Relaxed structures from a DFT study of these cases:
- C on O's site with added H near the interface of amorphous Al2O3 on amorphous InGaZnO4
- C on O's site near the interface of amorphous Al2O3 on amorphous InGaZnO4

They can include metastable forms and reference structures, such as a clean host or a free molecule. Learned potentials proposed many of the starting structures, and made any amorphous part.

A periodic cell (Al52CGa20HIn20O157Zn20, net moment 1 μB), relaxed in r2SCAN:
271
Lattice="11 0 0 0 11 0 0 0 25.6374" pbc="T T T"
O 7.647 9.634 0.122
O 0.234 9.954 0.219
Ga 8.268 3.771 0.308
In 2.56 3.979 0.527
Zn 6.911 0.349 0.552
Zn 3.611 0.565 0.675
O 8.916 5.336 1.123
In 10.886 6.137 1.145
In 3.365 7.515 1.056
O 1.279 7.759 1.128
In 9.382 9.103 1.113
O 5.88 3.337 1.224
C 6.07 7.314 1.223
Ga 5.695 5.321 1.288
O 3.786 5.481 1.358
O 3.334 9.734 1.548
O 3.107 2.237 1.628
O 9.044 2.658 1.594
H 7.091 7.34 1.649
Zn 10.948 2.861 1.654
O 0.434 0.946 1.755
Zn 1.458 9.759 1.806
O 5.657 0.389 2.078
O 0.885 4.455 2.172
O 5.141 7.798 2.321
Ga 5.838 2.139 2.582
O 9.703 7.503 2.573
O 8.903 10.49 2.648
Zn 8.504 5.726 3.03
Ga 10.48 0.27 3.182
O 6.441 5.437 3.156
In 4.561 9.934 3.258
Ga 2.92 1.99 3.425
Zn 8.843 2.791 3.52
O 0.533 9.697 3.538
O 1.193 6.68 3.711
O 7.168 1.927 3.839
O 4.651 2.651 3.931
O 3.089 0.286 4.03
Ga 1.322 4.792 3.956
Ga 10.854 7.939 3.971
O 1.668 2.918 4.347
O 9.372 4.458 4.288
Zn 5.074 4.642 4.259
In 6.234 7.337 4.326
O 6.243 9.407 4.342
In 7.699 10.905 4.428
O 10.062 1.45 4.493
Zn 2.927 6.968 4.522
O 3.221 5.102 4.566
O 3.374 8.723 4.863
Zn 1.904 10.066 4.948
O 8.082 6.872 5.117
Ga 5.732 2.265 5.555
Zn 0.071 2.773 5.627
O 6.255 4.042 5.707
O 0.824 4.778 5.845
O 10.82 8.039 5.78
O 8.99 10.095 5.848
In 8.359 4.925 6.031
O 5.135 6.685 6.032
O 6.683 0.818 6.078
In 2.748 3.894 6.345
O 4.109 2.187 6.561
Zn 0.38 6.411 6.721
In 8.832 8.175 6.73
O 1.105 10.603 6.662
In 4.129 8.239 6.924
In 10.012 0.392 7.098
Zn 2.748 0.798 7.095
O 9.711 2.524 7.125
O 1.45 2.412 7.159
O 4.245 10.298 7.34
Zn 5.685 5.26 7.414
O 9.548 6.199 7.438
O 1.978 7.526 7.479
Ga 0.967 9.087 7.744
O 7.015 8.708 7.782
In 6.435 10.764 7.822
O 7.506 4.451 7.889
O 3.971 4.417 7.966
O 10.248 8.887 8.43
O 8.405 0.337 8.516
Ga 4.357 2.644 8.516
O 6.036 1.864 8.636
In 8.051 2.54 8.564
In 0.254 3.026 8.781
O 3.306 1.091 9.087
Zn 8.654 5.506 9.079
O 4.267 8.24 9.075
Ga 3.887 10.123 9.249
O 10.909 0.949 9.261
O 5.912 6.028 9.287
O 1.985 9.634 9.287
Zn 2.313 7.49 9.514
O 9.499 3.797 9.689
In 6.357 8.063 9.667
O 5.654 10.391 9.938
Zn 1.606 0.418 9.979
O 1.675 3.881 10.006
Ga 10.046 7.947 10.053
O 8.364 7.086 10.221
O 0.514 6.905 10.331
O 4.51 3.355 10.374
Ga 4.702 5.225 10.381
In 9.339 0.214 10.483
Zn 5.973 1.398 10.568
O 7.902 1.759 10.699
O 3.195 6.339 10.783
Ga 2.846 2.966 11.176
O 9.793 9.355 11.273
O 2.07 1.361 11.57
In 1.21 5.322 11.597
In 9.143 3.06 11.728
O 3.411 9.338 11.771
O 5.415 5.893 12.044
Zn 7.511 6.384 11.984
Ga 4.221 7.482 11.965
O 5.921 8.426 11.995
Zn 5.077 10.306 12.242
O 5.151 1.224 12.278
O 10.977 3.657 12.303
O 10.064 1.013 12.451
O 8.109 4.67 12.472
O 2.808 4.154 12.562
Ga 0.864 1.26 12.925
Ga 9.81 8.94 13.081
O 8.309 7.793 13.255
Ga 2.302 9.142 13.265
Zn 4.33 4.85 13.437
O 0.553 8.3 13.397
O 3.24 7.38 13.494
O 0.566 5.634 13.624
Ga 5.947 2.016 13.686
O 7.814 2.214 13.761
Ga 6.686 8.472 13.801
O 1.503 10.773 13.826
O 5.867 3.82 14.026
Al 0.041 4.019 14.095
Al 7.712 4.109 14.093
O 6.28 10.234 14.058
O 0.74 2.373 14.352
O 9.511 10.013 14.547
Al 0.64 7.013 14.625
In 9.323 1.124 14.784
O 9.395 3.86 14.868
O 7.423 5.629 15.059
O 3.084 9.276 15.077
O 5.707 7.651 15.238
O 4.103 5.725 15.323
Al 3.619 7.55 15.307
O 5.331 1.479 15.388
O 10.194 7.294 15.586
Al 1.903 10.484 15.572
O 1.956 6.807 15.732
Al 6.193 10.96 15.668
O 3.039 3.411 15.766
Al 5.79 5.759 15.847
O 0.663 4.283 15.984
Al 8.636 6.54 16.026
Al 9.81 9.038 16.031
Al 1.359 2.534 16.065
Al 2.437 5.072 16.05
O 7.838 0.349 16.224
O 2.205 1.02 16.285
O 8.165 8.298 16.328
O 0.444 9.729 16.345
Al 4.578 2.803 16.381
O 10.478 1.918 16.527
Al 9.754 3.616 16.685
O 5.703 4.161 16.783
O 5.514 9.794 16.791
Al 6.499 8.269 16.937
O 8.03 2.876 17.247
O 8.905 5.209 17.197
O 3.928 7.709 17.276
O 6.617 6.446 17.386
Al 7.239 4.399 17.634
O 2.711 10.218 17.716
Al 7.877 1.21 17.771
O 2.486 5.243 17.825
Al 4.163 9.355 17.834
O 4.255 1.99 17.901
O 1.511 2.634 18.032
Al 2.603 1.098 18.125
Al 0.964 9.646 18.059
Al 2.69 6.917 18.303
O 10.298 3.579 18.497
O 1.338 8.002 18.525
O 10.161 9.16 18.542
O 6.451 0.604 18.625
Al 10.853 1.843 18.631
Al 1.141 4.349 18.657
O 6.732 8.567 18.712
O 0.839 0.263 18.822
O 9.285 0.881 18.775
O 0.108 5.801 18.901
Al 9.438 5.111 19.221
Al 7.185 6.852 19.156
O 7.445 4.817 19.343
O 8.925 6.899 19.325
Al 10.675 7.502 19.262
Al 5.082 1.597 19.447
O 4.528 9.409 19.625
Al 9.453 10.357 19.65
Al 6.353 10.045 19.774
O 3.295 0.971 19.874
O 3.41 6.804 19.922
O 1.884 4.287 20.341
O 5.908 6.468 20.339
O 0.432 1.981 20.439
O 5.933 2.897 20.431
O 7.961 10.229 20.498
Al 0.956 0.259 20.713
Al 4.801 7.837 20.726
Al 6.117 4.711 20.798
O 2.058 9.81 20.849
O 5.535 0.437 20.852
Al 3.733 10.566 20.918
O 9.743 4.77 20.95
O 0.078 7.548 20.991
Al 2.911 5.554 21.06
O 10.421 10.435 21.077
Al 1.282 3.056 21.482
O 6.152 8.851 21.47
O 4.348 4.702 21.686
Al 6.559 1.752 21.801
Al 0.011 5.854 21.819
Al 1.631 8.229 21.773
O 3.591 8.229 22.029
Al 7.554 9.684 22.126
O 8.223 2.433 22.236
O 1.775 6.34 22.155
O 7.145 4.977 22.3
Al 8.824 4.29 22.404
O 0.99 0.526 22.528
O 2.674 2.516 22.515
O 0.433 4.046 22.639
O 3.838 10.977 22.726
Al 4.104 3.46 22.933
Al 10.573 10.303 22.863
O 6.95 0.179 22.973
O 9.015 9.128 22.974
O 5.58 2.509 23.09
O 9.723 6.013 23.081
Al 2.456 0.904 23.316
O 0.72 8.914 23.265
Al 4.112 7.985 23.671
Al 5.318 10.912 23.706
Al 8.697 1.793 23.843
Al 6.545 5.803 23.777
Al 9.211 7.527 23.774
O 5.006 6.539 23.882
O 9.982 0.591 24.154
O 9.317 3.588 24.192
Al 0.1 3.949 24.332
O 7.531 7.224 24.266
O 5.31 9.22 24.288
O 4.041 3.58 24.698
O 2.75 8.096 24.757
O 2.152 0.556 24.978
Al 5.727 2.79 24.987
O 6.711 4.528 25.003
Al 0.957 8.445 25.001
O 5.156 0.944 25.134
O 7.491 1.998 25.151
O 0.979 5.175 25.221
O 10.209 7.702 25.232
Al 6.538 8.356 25.245
O 0.569 2.593 25.354
Al 0.436 0.768 25.496

A periodic cell (Al52CGa20HIn20O157Zn20, charge -1), relaxed in r2SCAN:
271
Lattice="11 0 0 0 11 0 0 0 25.6374" pbc="T T T"
O 0.276 9.922 0.179
Ga 8.356 3.662 0.27
In 2.615 3.959 0.495
Zn 7.032 0.295 0.699
Zn 3.611 0.58 0.712
H 7.527 6.837 0.913
O 9.044 5.238 1.013
In 9.407 9.051 1.018
O 5.816 3.203 1.125
Ga 5.784 5.26 1.104
In 10.963 6.124 1.068
C 6.482 7.173 1.077
O 1.328 7.761 1.129
O 3.907 5.45 1.182
In 3.435 7.501 1.163
O 9.124 2.632 1.645
O 0.397 0.909 1.722
O 3.046 2.216 1.681
Zn 0.053 2.865 1.702
O 3.344 9.856 1.66
Zn 1.453 9.781 1.805
O 0.96 4.523 2.105
O 5.888 0.363 2.304
O 8.763 10.531 2.432
O 9.705 7.464 2.475
Ga 5.819 2.188 2.597
O 6.49 5.14 2.92
Zn 8.501 5.599 2.872
Ga 10.321 0.261 3.069
O 4.237 7.634 3.08
In 6.405 7.529 3.225
Ga 2.8 2.05 3.497
O 0.403 9.718 3.474
Zn 8.892 2.835 3.562
In 4.17 9.822 3.615
O 1.213 6.716 3.763
O 7.154 2.144 3.887
O 4.574 2.624 3.921
Ga 1.34 4.851 3.935
Ga 10.841 7.918 3.88
Zn 5.028 4.734 4.05
In 7.292 10.958 4.085
O 1.349 2.943 4.167
O 2.857 0.388 4.268
O 9.367 4.544 4.304
O 6.041 9.312 4.296
O 3.183 4.942 4.447
O 10.03 1.392 4.473
Zn 3.094 6.95 4.508
O 7.63 6.891 4.891
Zn 1.535 10.152 5.073
O 2.927 8.816 5.151
Ga 5.619 2.418 5.541
O 8.634 10.11 5.472
O 10.51 8.112 5.648
Zn 0.187 3.012 5.735
O 6.07 4.233 5.657
O 6.37 0.811 5.888
O 0.911 4.974 5.93
In 8.115 5.045 5.884
In 8.454 8.214 6.349
O 4.214 6.412 6.361
In 9.725 0.54 6.457
In 2.885 4.362 6.551
O 4.104 2.47 6.676
Zn 0.175 6.595 6.673
O 0.757 10.762 6.753
O 9.765 2.602 7.038
In 3.73 8.277 7.027
Zn 2.749 1.014 7.069
O 1.56 2.65 7.201
O 9.264 6.364 7.281
O 4.056 10.392 7.341
Zn 5.586 5.368 7.418
O 1.585 7.742 7.666
O 6.905 8.771 7.708
In 6.313 10.812 7.662
O 7.421 4.428 7.795
Ga 0.736 9.372 7.989
O 8.387 0.429 8.123
O 4.005 4.488 8.341
In 8.091 2.571 8.507
O 6.068 1.868 8.656
Ga 4.39 2.668 8.657
O 10.063 9.13 8.741
In 0.258 3.064 8.806
Zn 8.522 5.558 8.966
O 4.132 8.339 9.123
O 3.298 1.154 9.15
O 5.915 6.135 9.247
Ga 3.837 10.23 9.257
O 1.905 9.787 9.417
O 10.917 1.155 9.591
O 9.448 3.85 9.63
Zn 2.17 7.629 9.631
In 6.282 8.156 9.631
O 5.693 10.381 9.807
In 9.335 10.921 9.981
O 1.695 3.881 10.063
Zn 1.617 0.557 10.15
Ga 4.609 5.24 10.214
O 8.283 7.074 10.22
Ga 9.94 7.928 10.2
O 0.432 6.931 10.43
O 4.57 3.35 10.519
Zn 6.117 1.268 10.567
O 8.068 1.524 10.577
O 3.15 6.384 10.752
Ga 2.882 3.009 11.268
O 9.698 9.389 11.367
In 1.196 5.329 11.619
O 2.198 1.388 11.743
In 9.211 2.855 11.699
O 3.403 9.345 11.808
O 5.413 5.899 11.942
Zn 7.482 6.246 11.924
Ga 4.227 7.474 11.931
O 5.91 8.453 11.963
O 5.247 1.171 12.254
O 10.967 3.664 12.273
O 8.131 4.528 12.394
Zn 5.033 10.285 12.385
O 2.804 4.239 12.607
O 10.116 1.059 12.771
Ga 0.933 1.25 13.05
Ga 9.796 8.929 13.149
O 8.324 7.706 13.241
Ga 2.31 9.103 13.302
Zn 4.387 4.892 13.38
O 0.562 8.275 13.423
O 3.283 7.345 13.487
Ga 5.944 2.024 13.68
O 0.563 5.616 13.658
O 7.793 2.174 13.773
Ga 6.713 8.407 13.76
O 1.552 10.735 13.896
O 5.883 3.832 14.012
Al 7.77 4.045 14.05
Al 0.075 3.985 14.058
O 6.289 10.163 14.066
O 0.995 2.499 14.349
Al 0.668 6.989 14.658
O 9.514 9.921 14.65
In 9.325 1.057 14.782
O 9.455 3.792 14.848
O 7.489 5.56 15.042
O 3.16 9.231 15.085
O 5.756 7.588 15.218
O 4.149 5.687 15.329
Al 3.681 7.502 15.301
O 5.337 1.432 15.369
O 10.246 7.239 15.649
Al 1.986 10.434 15.621
O 2.01 6.778 15.736
Al 6.214 10.915 15.659
O 3.096 3.392 15.83
Al 5.845 5.671 15.815
Al 8.678 6.482 16.03
Al 1.434 2.515 16.083
O 0.695 4.262 16.098
Al 2.487 5.046 16.067
Al 9.863 8.971 16.134
O 7.846 0.312 16.221
O 2.275 0.988 16.301
Al 4.621 2.748 16.398
O 8.204 8.222 16.361
O 0.528 9.653 16.357
O 10.557 1.865 16.485
Al 9.844 3.57 16.665
O 5.766 4.085 16.77
O 5.565 9.74 16.79
Al 6.53 8.196 16.924
O 8.096 2.812 17.245
O 8.953 5.145 17.193
O 3.994 7.661 17.288
O 6.655 6.369 17.371
Al 7.299 4.33 17.616
O 2.779 10.162 17.703
Al 7.922 1.154 17.77
O 2.558 5.211 17.843
Al 4.232 9.303 17.85
O 4.319 1.924 17.917
Al 2.663 1.047 18.132
O 1.571 2.574 18.053
Al 1.039 9.581 18.059
Al 2.762 6.875 18.321
O 10.347 3.509 18.494
O 10.196 9.089 18.486
O 6.51 0.534 18.638
Al 10.913 1.784 18.624
Al 1.183 4.304 18.614
O 1.398 7.947 18.552
O 9.35 0.809 18.745
O 6.767 8.493 18.705
O 0.901 0.195 18.81
O 0.144 5.746 18.87
Al 7.228 6.781 19.143
Al 9.484 5.043 19.202
O 7.49 4.746 19.329
O 8.968 6.835 19.329
Al 10.722 7.433 19.257
Al 5.142 1.52 19.456
O 4.584 9.346 19.637
Al 9.517 10.293 19.629
Al 6.415 9.966 19.782
O 3.347 0.897 19.886
O 3.476 6.754 19.939
O 1.917 4.241 20.319
O 5.969 6.397 20.347
O 0.485 1.904 20.429
O 5.993 2.815 20.435
O 8.031 10.171 20.491
Al 1.04 0.19 20.693
Al 4.868 7.771 20.747
Al 6.178 4.632 20.784
O 2.134 9.735 20.841
O 5.588 0.36 20.858
O 9.802 4.693 20.927
Al 3.804 10.495 20.942
Al 2.975 5.479 21.046
O 0.143 7.47 20.983
O 10.509 10.353 21.039
Al 1.344 2.988 21.45
O 6.23 8.791 21.451
O 4.408 4.607 21.652
Al 6.611 1.663 21.8
Al 0.091 5.762 21.797
Al 1.71 8.154 21.765
O 1.849 6.27 22.146
O 3.662 8.174 22.053
Al 7.63 9.618 22.124
O 8.276 2.34 22.205
O 7.209 4.873 22.282
Al 8.888 4.196 22.375
O 1.069 0.451 22.506
O 2.738 2.441 22.467
O 0.496 3.969 22.611
Al 10.66 10.239 22.836
O 3.913 10.918 22.756
Al 4.166 3.375 22.91
O 9.126 9.083 22.923
O 7.013 0.108 22.979
O 5.635 2.407 23.1
O 9.813 5.926 23.061
Al 2.52 0.851 23.311
O 0.818 8.851 23.253
Al 6.621 5.748 23.733
Al 9.311 7.468 23.693
Al 4.179 7.892 23.698
Al 8.735 1.7 23.815
O 5.057 6.425 23.81
Al 5.389 10.827 23.758
O 10.052 0.542 24.113
O 9.367 3.51 24.145
O 7.6 7.213 24.069
Al 0.147 3.912 24.306
O 5.384 9.124 24.283
O 4.065 3.455 24.665
O 2.853 8.07 24.821
O 2.186 0.546 24.975
Al 5.751 2.663 24.992
O 6.77 4.495 25.012
Al 1.048 8.418 25.002
O 1.053 5.15 25.144
O 5.222 0.832 25.211
O 7.565 1.937 25.154
O 10.279 7.657 25.172
Al 6.688 8.318 25.184
O 0.593 2.575 25.357
Al 0.459 0.751 25.475
O 7.75 9.663 25.59

A periodic cell (Al52CGa20HIn20O157Zn20, charge -1), relaxed in r2SCAN:
271
Lattice="11 0 0 0 11 0 0 0 25.6374" pbc="T T T"
O 7.668 9.572 0.066
O 0.3 9.913 0.248
Ga 8.3 3.77 0.281
In 2.6 3.935 0.523
Zn 6.973 0.276 0.664
Zn 3.598 0.532 0.678
C 5.827 7.229 0.824
In 9.405 9.085 1.027
O 8.984 5.333 1.078
In 3.66 7.514 1.077
O 1.444 7.704 1.128
O 5.935 3.327 1.188
In 10.971 6.149 1.174
Ga 5.649 5.329 1.254
O 3.77 5.288 1.545
O 9.061 2.68 1.608
Zn 10.964 2.897 1.627
O 0.394 0.979 1.74
O 3.114 2.179 1.662
O 3.328 9.867 1.663
H 6.201 7.648 1.77
Zn 1.467 9.599 1.857
O 0.874 4.468 2.216
O 5.858 0.341 2.334
O 9.615 7.551 2.533
O 8.78 10.588 2.461
Ga 5.81 2.172 2.57
Zn 8.411 5.797 2.917
Ga 10.35 0.304 3.076
O 6.389 5.51 3.085
O 4.231 7.706 3.225
Ga 2.841 2.016 3.454
Zn 8.842 2.903 3.507
O 0.373 9.725 3.503
In 4.227 9.868 3.553
O 0.981 6.709 3.74
O 7.148 2.124 3.86
O 4.589 2.687 3.905
Ga 1.3 4.864 3.996
Ga 10.672 7.989 3.994
Zn 4.898 4.704 4.057
In 7.353 10.936 4.115
O 2.898 0.381 4.252
O 9.309 4.58 4.272
Zn 2.779 7.141 4.314
O 1.625 3 4.378
In 5.996 7.323 4.376
O 10.087 1.468 4.483
O 6.008 9.407 4.478
O 3.139 5.211 4.661
Zn 1.541 10.206 5.049
O 7.903 6.945 5.092
O 2.875 8.845 5.212
Ga 5.702 2.42 5.517
O 8.735 10.062 5.48
O 6.112 4.229 5.624
Zn 0.105 2.931 5.665
O 10.638 8.14 5.803
O 0.792 4.88 5.929
O 6.569 0.888 5.955
In 8.229 5.017 5.973
O 5.038 6.832 6.208
In 2.751 4.045 6.43
In 9.727 0.545 6.482
O 4.12 2.33 6.61
In 8.651 8.257 6.641
Zn 0.25 6.522 6.746
O 0.777 10.752 6.753
O 9.707 2.613 7.043
In 3.823 8.278 6.982
Zn 2.736 0.913 7.078
O 1.475 2.498 7.189
O 4.128 10.386 7.341
Zn 5.623 5.362 7.4
O 9.388 6.308 7.425
O 1.7 7.656 7.647
In 6.318 10.823 7.683
O 7.428 4.43 7.827
O 7.022 8.829 7.845
Ga 0.773 9.277 7.887
O 3.959 4.501 8.089
O 8.404 0.41 8.156
In 8.066 2.55 8.522
Ga 4.378 2.695 8.568
O 10.078 9.039 8.633
O 6.051 1.874 8.655
In 0.225 3.032 8.799
Zn 8.539 5.506 9.047
O 3.294 1.158 9.128
O 4.159 8.321 9.091
Ga 3.842 10.216 9.249
O 5.899 6.103 9.278
O 1.911 9.754 9.347
O 10.904 1.124 9.587
Zn 2.211 7.606 9.611
O 9.433 3.799 9.66
In 6.276 8.134 9.671
O 5.658 10.393 9.853
O 1.679 3.873 10.013
In 9.319 10.914 9.999
Zn 1.609 0.512 10.107
Ga 9.957 7.889 10.142
O 8.291 7.056 10.241
Ga 4.65 5.262 10.313
O 4.528 3.392 10.402
O 0.455 6.911 10.396
Zn 6.083 1.282 10.564
O 8.038 1.506 10.595
O 3.168 6.386 10.768
Ga 2.866 2.982 11.2
O 9.738 9.36 11.306
In 1.195 5.306 11.595
O 2.175 1.369 11.698
In 9.198 2.832 11.718
O 3.387 9.346 11.805
O 5.416 5.906 12.001
Zn 7.507 6.257 11.966
Ga 4.216 7.486 11.96
O 5.896 8.46 11.959
O 5.2 1.212 12.247
O 10.963 3.656 12.263
Zn 5.021 10.309 12.345
O 8.121 4.519 12.386
O 2.828 4.213 12.542
O 10.116 1.046 12.757
Ga 0.936 1.248 13.036
Ga 9.801 8.93 13.104
O 8.311 7.733 13.216
Ga 2.302 9.116 13.31
Zn 4.354 4.873 13.418
O 0.557 8.274 13.403
O 3.262 7.351 13.499
O 0.586 5.607 13.632
Ga 5.932 2.024 13.683
O 7.785 2.168 13.756
Ga 6.702 8.43 13.759
O 1.545 10.741 13.908
O 5.878 3.83 14.015
Al 7.761 4.044 14.045
O 6.271 10.186 14.049
Al 0.079 3.983 14.052
O 1.006 2.498 14.332
Al 0.667 6.981 14.633
O 9.506 9.928 14.597
In 9.323 1.065 14.777
O 9.45 3.784 14.829
O 7.485 5.572 15.018
O 3.145 9.234 15.091
O 5.753 7.6 15.209
O 4.144 5.694 15.33
Al 3.666 7.507 15.313
O 5.333 1.441 15.375
O 10.23 7.236 15.603
Al 1.978 10.436 15.645
O 1.994 6.777 15.731
Al 6.206 10.922 15.656
O 3.095 3.402 15.823
Al 5.847 5.682 15.809
Al 8.664 6.487 16.027
Al 1.43 2.519 16.074
O 0.687 4.265 16.064
Al 2.471 5.05 16.072
Al 9.855 8.973 16.066
O 7.847 0.305 16.21
O 2.273 0.999 16.304
O 8.206 8.241 16.341
Al 4.617 2.758 16.407
O 0.496 9.664 16.364
O 10.557 1.87 16.466
Al 9.842 3.573 16.654
O 5.767 4.098 16.767
O 5.551 9.743 16.777
Al 6.534 8.213 16.917
O 8.095 2.804 17.223
O 8.951 5.143 17.171
O 6.673 6.386 17.348
O 3.982 7.66 17.281
Al 7.308 4.322 17.608
O 2.754 10.16 17.684
Al 7.917 1.149 17.764
O 2.543 5.212 17.844
Al 4.215 9.307 17.838
O 4.313 1.936 17.924
Al 2.654 1.054 18.141
O 1.562 2.587 18.05
Al 1.011 9.584 18.076
Al 2.757 6.875 18.329
O 10.336 3.514 18.487
O 1.395 7.947 18.548
O 10.208 9.096 18.545
O 6.502 0.531 18.626
Al 10.907 1.794 18.631
Al 1.179 4.309 18.637
O 9.345 0.816 18.742
O 6.775 8.502 18.69
O 0.896 0.213 18.814
O 0.139 5.748 18.874
Al 7.23 6.79 19.132
Al 9.482 5.044 19.218
O 7.504 4.741 19.315
O 8.967 6.834 19.326
Al 10.72 7.437 19.27
Al 5.139 1.51 19.463
O 4.574 9.344 19.616
Al 9.504 10.307 19.647
Al 6.407 9.961 19.784
O 3.349 0.887 19.883
O 3.475 6.744 19.94
O 1.907 4.252 20.337
O 5.958 6.385 20.306
O 0.478 1.928 20.433
O 6.016 2.805 20.428
O 8.018 10.189 20.498
Al 1.012 0.21 20.706
Al 4.87 7.765 20.732
Al 6.182 4.628 20.769
O 2.09 9.755 20.834
O 5.586 0.35 20.858
O 9.816 4.698 20.942
Al 3.782 10.469 20.948
O 0.143 7.471 20.994
Al 2.981 5.481 21.061
O 10.478 10.386 21.066
O 6.244 8.775 21.408
Al 1.334 3.002 21.473
O 4.409 4.58 21.633
Al 6.63 1.664 21.801
Al 0.103 5.773 21.816
Al 1.695 8.179 21.778
O 3.653 8.258 21.997
Al 7.613 9.62 22.128
O 8.289 2.358 22.24
O 7.223 4.891 22.242
O 1.866 6.292 22.158
Al 8.889 4.207 22.389
O 1.038 0.482 22.516
O 2.724 2.465 22.498
O 0.508 3.995 22.641
O 3.891 10.953 22.746
Al 4.168 3.381 22.923
Al 10.635 10.257 22.859
O 7.023 0.128 22.967
O 9.1 9.094 22.959
O 5.617 2.38 23.098
O 9.838 5.937 23.085
Al 2.498 0.864 23.31
O 0.777 8.868 23.262
O 5.065 6.468 23.627
Al 4.184 7.945 23.642
Al 6.612 5.748 23.703
Al 9.33 7.473 23.73
Al 5.385 10.897 23.728
Al 8.743 1.727 23.861
O 7.625 7.179 24.081
O 10.046 0.54 24.17
O 9.374 3.528 24.182
O 5.424 9.175 24.153
Al 0.144 3.937 24.332
O 4.097 3.515 24.687
O 2.838 8.097 24.732
O 6.784 4.434 24.894
O 2.177 0.535 24.968
Al 5.799 2.735 24.987
Al 1.079 8.405 25.008
Al 6.631 8.268 25.109
O 5.221 0.864 25.224
O 7.548 1.921 25.172
O 1.026 5.146 25.235
O 10.3 7.665 25.218
O 0.625 2.579 25.353
Al 0.474 0.743 25.511
